Computed values

We ran r2SCAN+rVV10 on one CO molecule in TiSi$_2$O$_6$ in the amorphous state (most stable site in a single supercell, center 2.92 Å from the nearest unperturbed host atom, shortest guest–host distance d(C–Ti) = 2.50 Å, static) (remark: a learned potential made the glass; bonds of the glass change) and found that its total Bader charge of the molecule is 0.03 e, its length of the intramolecular bond (r$_{intra}$) is 1.131 Å, its maximum host-atom displacement is 0.66 Å and its glass deformation energy E$_{def}$ is 0.25 eV.
We ran r2SCAN+rVV10 on one H2O molecule in amorphous Si$_{30}$B$_8$O$_{72}$ (borosilicate glass, 4 B : 15 Si) (most stable site in a single supercell, center 2.14 Å from the nearest unperturbed host atom, shortest guest–host distance d(O–B) = 1.79 Å, static) (remark: the glass is a bond-switching model) and found that its total Bader charge of the molecule is 0.04 e, its longest molecular bond length is 0.973 Å, its maximum host-atom displacement is 0.32 Å and its glass deformation energy E$_{def}$ is 0.72 eV.